First-principles data

When ReRuFeAl (space group F-43m) is calculated with MACE-MPA-0 (machine-learned potential) (remark: without LO-TO splitting), the maximum zone-center phonon frequency (no LO-TO splitting) is 301 cm-1.
When Sc6ZnS2 (space group P-62m) is calculated with PET-OMat-S (machine-learned potential) (remark: without LO-TO splitting), the maximum zone-center phonon frequency (no LO-TO splitting) is 255 cm-1.
We ran r2SCAN+D3(BJ) on C7H5IO2 (space group P2_1) (remark: without LO-TO splitting) and found that its maximum zone-center phonon frequency (no LO-TO splitting) is 3191 cm-1.
We ran EAM (force field) on Fe3PtNi4 (space group Pmmm) (remark: without LO-TO splitting) and found that its maximum zone-center phonon frequency (no LO-TO splitting) is 304 cm-1.
We ran r²SCAN on K2TaNbO6 (space group Cm) (-1% uniaxial strain along [001]) (remark: without LO-TO splitting) and found that its maximum zone-center phonon frequency (no LO-TO splitting) is 847 cm-1.
When Co2PtAl3 (space group P3m1) is calculated with EAM (force field) (remark: doubtful: it relaxed to a cell whose proportions differ from the given one's by over 8%; without LO-TO splitting), the maximum zone-center phonon frequency (no LO-TO splitting) is 299 cm-1.
When CrVF6 (space group R-3) is calculated with PET-OMat-S (machine-learned potential) (remark: without LO-TO splitting), the maximum zone-center phonon frequency (no LO-TO splitting) is 589 cm-1.
When ZrTiPt2Si2 (space group P-4m2) is calculated with PBEsol (remark: without LO-TO splitting), the maximum zone-center phonon frequency (no LO-TO splitting) is 352 cm-1.
When Ti5In3 (space group Cmmm) is calculated with PBEsol (remark: without LO-TO splitting), the maximum zone-center phonon frequency (no LO-TO splitting) is 265 cm-1.
When Sn2GeSeTe2 (space group P3m1) is calculated with PET-MAD-S 1.6 (machine-learned potential) (remark: without LO-TO splitting), the maximum zone-center phonon frequency (no LO-TO splitting) is 171 cm-1.
When LaPt2Sn2 (space group P4/nmm) is calculated with PET-OMAD-S (machine-learned potential) (remark: without LO-TO splitting), the maximum zone-center phonon frequency (no LO-TO splitting) is 204 cm-1.
When Rb2UF6 (space group P-62m) is calculated with BEEF-vdW (remark: without LO-TO splitting), the maximum zone-center phonon frequency (no LO-TO splitting) is 422 cm-1.
When Gd4SnPTe2 (space group P2/m) is calculated with SevenNet-0 (machine-learned potential) (remark: without LO-TO splitting), the maximum zone-center phonon frequency (no LO-TO splitting) is 269 cm-1.
We ran r2SCAN+rVV10 on Ca2Co3Cd (space group R-3m) (remark: without LO-TO splitting) and found that its maximum zone-center phonon frequency (no LO-TO splitting) is 227 cm-1.
When KTP-type RbTiPO5 (at 5 GPa) is calculated with r²SCAN (remark: without LO-TO splitting), the maximum zone-center phonon frequency (no LO-TO splitting) is 1145 cm-1.
We ran PET-MAD-S 1.6 (machine-learned potential) on InGa4AlN6 (space group Pmm2) (remark: without LO-TO splitting) and found that its maximum zone-center phonon frequency (no LO-TO splitting) is 757 cm-1.
When TaV2C2 (space group Immm) is calculated with PET-MAD-S 1.6 (machine-learned potential) (remark: without LO-TO splitting), the maximum zone-center phonon frequency (no LO-TO splitting) is 707 cm-1.
We ran PET-OMat-S (machine-learned potential) on Mg3ZnSTe3 (space group R3m) (remark: without LO-TO splitting) and found that its maximum zone-center phonon frequency (no LO-TO splitting) is 348 cm-1.
When C32H22Br2O2 (space group P-1) is calculated with HSE06+D3(BJ) (remark: without LO-TO splitting), the maximum zone-center phonon frequency (no LO-TO splitting) is 3234 cm-1.
We ran PBEsol on BaPbTi2O6 (space group Amm2) (at 20 GPa) (remark: without LO-TO splitting) and found that its maximum zone-center phonon frequency (no LO-TO splitting) is 798 cm-1.
We ran PET-OMat-S (machine-learned potential) on Pd3AuZn (space group C2/c) (remark: without LO-TO splitting) and found that its maximum zone-center phonon frequency (no LO-TO splitting) is 197 cm-1.
We ran PET-OMat-S (machine-learned potential) on TiCo2RuSi5 (space group P3m1) (remark: doubtful: it relaxed to a cell whose proportions differ from the given one's by over 8%; without LO-TO splitting) and found that its maximum zone-center phonon frequency (no LO-TO splitting) is 343 cm-1.
When CdTiN2 (space group I-42d) is calculated with PBEsol (remark: without LO-TO splitting), the maximum zone-center phonon frequency (no LO-TO splitting) is 783 cm-1.
When La4CuIn3 (space group P4/mmm) is calculated with PET-OMat-S (machine-learned potential) (remark: without LO-TO splitting), the maximum zone-center phonon frequency (no LO-TO splitting) is 110 cm-1.